First-principles data

We ran r2SCAN on CsRbNiCl5 (space group Imm2) and found that its formation energy is -1.5 eV per atom. When HgPbZnCdS4 (space group Cm) is calculated with r2SCAN, the formation energy is -0.6 eV per atom. We ran HSE06 on Hf4GaGeB2 (space group P-6m2) and found that its formation energy is -0.6 eV per atom. When Rb4PtAs2 (space group R-3m) is calculated with vdW-DF3-opt2, the formation energy is -0.4 eV per atom. We ran r2SCAN on Li4Hf2Se5S (space group Pm) (remark: doubtful: it includes the strain energy of another functional's geometry) and found that its formation energy is -1.6 eV per atom. When CrCo3S4 (space group P-43m) is calculated with r2SCAN, the formation energy is -0.4 eV per atom. When VFe2S4 (space group Cm) is calculated with PBEsol, the formation energy is -0.8 eV per atom. We ran BLYP on BaNiSe2O8 (space group R-3) (remark: doubtful: it includes the strain energy of another functional's geometry) and found that its formation energy is -0.9 eV per atom. We ran PET-OMat-S (machine-learned potential) on UIrSi2 (space group Immm) and found that its formation energy is -0.6 eV per atom. When Ir2Mo2Si3Ge (space group P4mm) is calculated with HSE06, the formation energy is -0.2 eV per atom. We ran LAK on CuAlS2 (copper aluminum disulfide) (space group R3m) and found that its formation energy is -0.9 eV per atom. When Zr3TaSe8 (space group R-3m) is calculated with PET-OMat-S (machine-learned potential) (remark: doubtful: it includes the strain energy of another functional's geometry), the formation energy is -1.2 eV per atom. When Sn2SeTe (space group Pmn21) is calculated with r2SCAN (remark: doubtful: it includes the strain energy of another functional's geometry), the formation energy is -0.3 eV per atom. When HfNb3Co8Al4 (space group Pm-3m) is calculated with SevenNet-l3i5 (machine-learned potential), the formation energy is -0.5 eV per atom. When Rh2Pt2Cu3 (space group C2/m) is calculated with r2SCAN, the formation energy is 0.0 eV per atom. When Cu4NiSn (space group C2) is calculated with HSE06, the formation energy is 0.0 eV per atom. We ran SOGGA on Ga5N2PSb2 (space group R3m) (remark: doubtful: it includes the strain energy of another functional's geometry) and found that its formation energy is 0.1 eV per atom. When TiFeGe (space group P6_3/mmc) is calculated with RPA@PBEsol (remark: doubtful: it includes the strain energy of another functional's geometry), the formation energy is -0.4 eV per atom. We ran PBEsol on Cs2KMoBrCl5 (space group I4mm) and found that its formation energy is -1.6 eV per atom. We ran r2SCAN on Mo2RuCo5 (space group Amm2) (remark: doubtful: a missing or small moment may come from starting with too little spin, or none) and found that its formation energy is 0.1 eV per atom. When IrRu4Ag3 (space group P3m1) is calculated with PET-OMat-S (machine-learned potential), the formation energy is 0.1 eV per atom. We ran RPA@r2SCAN on In2B2As3Sb (space group Fmm2) and found that its formation energy is 0.2 eV per atom. When IrN2 (space group Pnnm) is calculated with SCAN+rVV10 (remark: doubtful: it includes the strain energy of another functional's geometry), the formation energy is 0.3 eV per atom. When CuZr (space group Cm) is calculated with LDA (remark: doubtful: it includes the strain energy of another functional's geometry), the formation energy is -0.2 eV per atom.